DFT results

- B at the Σ5 (210)[001] symmetric tilt grain boundary in bcc W, one solute atom per 0.90 nm²: GGA-PBEsol (remark: the same calculation in r2SCAN missed its lab check) ΔE_seg for the lowest-energy segregation site, bulk W interstitial reference (negative = attractive) -4.16 eV